Within PBEsol (partly with r2SCAN force constants) + T-matrix and Boltzmann transport, the point defect Ru_Si in 4H-SiC (4H structure, h site of the Si sublattice, 1e20 uncharged defects per cm³, mean over all directions) (remark: the same calculation in r2SCAN missed its lab check; from a small supercell, whose images affect the defect strongly) is found to have a phonon thermal conductivity at room temperature with the defect's mass mismatch but unchanged force constants of 175 W/(m K) and a κL (300 K, defect IFC perturbation only) of 287 W/(m K).